Calculations on Rb2HgTcCl6 in C2/m, monoclinic with r2SCAN+rVV10 yield an electron band mass of 4.30 m₀.
With r²SCAN, we obtain for Lu(CO3)(OH) in P2_12_12_1, orthorhombic an electron band mass of 4.90 m₀.
With r²SCAN, we obtain for Rb4AgPu3O12 in Im-3m, cubic an electron band mass of 4.70 m₀.
Calculations on C24H32N10O10Zn in P-1 with r2SCAN+rVV10 yield an electron band mass of 18.00 m₀.
With r2SCAN+rVV10, we obtain for TiSnTe6 in C2/m, monoclinic an electron band mass of 0.32 m₀.
With r²SCAN, we obtain for RbY(SO4)2 in P2/c, monoclinic an electron band mass of 9.90 m₀.
Calculations on Ba3(SH)4S in P-3m1, trigonal with r2SCAN+rVV10 yield an electron band mass of 0.94 m₀.
With r2SCAN+rVV10, we obtain for K3NbBr2Cl6 in C2/m, monoclinic an electron band mass of 3.70 m₀.
With r2SCAN+rVV10, we obtain for ZnSO4·4H2O in P21/c an electron band mass of 0.49 m₀.
Calculations on FeBr3 in P1 with r2SCAN+U+rVV10 yield an electron band mass of 8.30 m₀.
With r²SCAN, we obtain for P2TeO7 in P-1 an electron band mass of 1.30 m₀.
With r²SCAN, we obtain for SrSc4Si5O17 in P2_1/m, monoclinic an electron band mass of 4.90 m₀.
With r²SCAN, we obtain for K6Pb2O5 in P-1, triclinic an electron band mass of 1.30 m₀.
Calculations on AgBi5Nb4O18 in Cm, monoclinic with r²SCAN yield an electron band mass of 1.60 m₀.
Calculations on Sr6As3N in P2_1/c, monoclinic with r2SCAN+rVV10 yield an electron band mass of 0.21 m₀.
With r²SCAN, we obtain for KAlCr2O8 in P-3m1, trigonal an electron band mass of 6.00 m₀.